DFT results

According to PBEsol, a (110)-oriented HfTi3Pd2 surface [P4mm, no. 99] (8.8 Å thick film) has a calculated E_g of 0.0 eV.

At the rVV10 level, Se2S [P21, no. 4] shows a calculated largest eigenvalue gap in the neighborhood of the Fermi level of 1.284 eV and a calculated E_LUMO − E_HOMO of 1.284 eV.

At the r2SCAN level, Au3Cu8 [C2/m, no. 12] shows a lattice parameter a of 8.376 Å, a unit-cell parameter b of 3.719 Å, a unit-cell parameter c of 9.669 Å, a mass density of 12.57 g/cm3, a mean distance to the closest neighbouring atom of 2.620 Å and a ∠(a, c) of the conventional cell of 105.4 deg.

According to MACE-MPA-0 (machine-learned potential), Ni2CuTe4S2 [Cm] (remark: doubtful: it includes the strain energy of another functional's geometry) has an enthalpy of mixing ΔH_mix from the C2/m end members Ni2CuTe6 and Ni2CuS6 of 21.62 meV atom⁻¹.

According to optB86b-vdW, L12 CoPt3 (remark: doubtful: it includes the strain energy of another functional's geometry) has a ΔE_f of 0.0 eV atom⁻¹.

According to r2SCAN, Cu4Zn3 [R-3, no. 148] has a lattice parameter a of 10.87 Å and a unit-cell parameter c of 5.047 Å.

At the HSE06 level, a (010)-oriented Cd2HgZn2S5 surface [Cm, no. 8] (4.0 Å thick film) shows an ionization energy of 6.5 eV.

At the mBEEF level, PdPtSe2O6 [P-1] (remark: doubtful: it includes the strain energy of another functional's geometry) shows an enthalpy of mixing ΔH_mix from the P21/m end members PdSeO3 and PtSeO3 of -5.193 meV atom⁻¹.

At the r2SCAN level, substitutional Mn on the In site in wurtzite indium phosphide [P63mc, no. 186] (1 of 18 replaced) shows a net magnetic moment of the simulation cell (spin only) of 4 μB and a maximum local spin moment of 4.002 μB.

At the r2SCAN level, substitutional P on the N site (site 1 of 4) in HfTi5N4O6 [Cm, no. 8] (1 of 12 replaced) shows a lattice parameter a of 10.01 Å, a unit-cell parameter b of 3.902 Å, a unit-cell parameter c of 9.973 Å, an average distance from the dopant site to its 4 nearest neighbors of 2.390 Å and a ΔV_atom/V_atom of 2.592 %.

At the r2SCAN level, substitutional Ge on the C site in chromium gallium carbide MAX phase [P63/mmc, no. 194] (1 of 8 replaced) (remark: doubtful: the cells may be in different spin or electronic states, so their differences needn't come from the stated change) shows a substitutional energy of 2.3 eV.

According to HSE06, K4Si2AsP3 [Cm, no. 8] has a calculated E_g of 1.9 eV.

At the rVV10 level, substitutional Ba on the Rb site in RbNbOBr4 [C2, no. 5] (1 of 4 replaced) shows a net magnetic moment of the simulation cell (spin only) of 1 μB and a maximum local spin moment of 0.210 μB.

According to r2SCAN, Y2TaPt4Ge3 [C222, no. 21] has a lattice parameter a of 5.838 Å, a unit-cell parameter b of 5.907 Å and a unit-cell parameter c of 10.85 Å.

According to TM, a neutral Al vacancy (2-fold site) in FeAl5 [I4/mcm] (24-atom cell) has a mean density of states in a window of roughly ±0.4 eV centred on E_F of 0.556 states/eV per atom, a spin polarization P close to the Fermi level of -20.67 %, a net magnetic moment of the simulation cell (spin only) of 3.297 μB and a maximum local spin moment of 1.151 μB.

At the PET-MAD-S 1.6 (machine-learned potential) level, RbAgZnS2 [Cmme, no. 67] shows a ΔE_f of -0.9 eV atom⁻¹.

According to mTASK, neutral antisite Ti on the Sn sublattice in MgTi2Sn [P4/mmm, no. 123] (32 atoms per supercell) has a mean density of states in a window of roughly ±0.4 eV centred on E_F of 0.831 states/eV per atom.

At the HISS level, a (100)-oriented NaCd2InS4 surface [I-42m, no. 121] (9.0 Å thick film) shows an ionization energy of 6.9 eV.

At the PBEsol level, Ta6WC7 [C2/m, no. 12] shows a bulk modulus K of 351 GPa.

According to r2SCAN, a neutral missing Au atom in TiAuZnGa [Pmmm, no. 47] (32 atoms per supercell) has a mean density of states in a window of roughly ±0.4 eV centred on E_F of 0.600 states/eV per atom.

According to HSE06, a (100)-oriented CaRh2GaGe surface [I4mm, no. 107] (10.4 Å thick film) (remark: doubtful: it includes the strain energy of another functional's geometry) has a surface energy of 1.5 J m-2.

At the r2SCAN level, a neutral missing Ge atom (site 1 of 2) in Y8Ge5S [I-4, no. 82] (28 atoms per supercell) shows an average outward displacement of the defect's nearest neighbors of -0.003 Å and a largest displacement magnitude among host-lattice atoms of 0.138 Å.

At the SevenNet-0 (machine-learned potential) level, MnPt2Cu6 [C2/m] (remark: not the ground state) shows a bulk modulus K of 118 GPa.

At the MACE-MPA-0 (machine-learned potential) level, substitutional S on the N site in Zr5Al3N [P63/mcm, no. 193] (1 of 4 replaced) shows a substitutional energy of 0.5 eV.

According to PBEsol, a (0001)-oriented Fe3Ni surface [R-3m, no. 166] (6.5 Å thick film) has a net magnetization of 2.2 μ_B/atom.

According to HSE06, BaPtAs2O8 [C2/m, no. 12] has a calculated largest eigenvalue gap in the neighborhood of the Fermi level of 3.371 eV and a calculated E_LUMO − E_HOMO of 3.371 eV.

According to HSE06, a neutral missing Al atom (site 2 of 6) in Ru3NiAl6 [Amm2, no. 38] (pure-element reservoirs, 30-atom supercell) (remark: doubtful: it includes the strain energy of another functional's geometry) has a formation enthalpy of 2.5 eV.

At the r2SCAN level, Sr2IrGa2 [C2/m, no. 12] shows a mean atomic volume of 26 Å3/atom.

At the PBEsol+DMFT level, V3O7 [Pmmn] shows a max. long-lived d moment (PM state) of 0.966 μB and a largest instantaneous d-electron local moment of 1.661 μB.

According to HSE06, InAl2P3 [Cc, no. 9] has a ΔE_f of -0.6 eV atom⁻¹.

According to PBEsol, Sr2MoWO6 [C2/m, no. 12] has a ΔE_f of -2.5 eV atom⁻¹.

At the HSE06 level, Sc5Zn4Al [P4/mmm, no. 123] (remark: doubtful: it includes the strain energy of another functional's geometry) shows a ΔE_f of -0.4 eV atom⁻¹.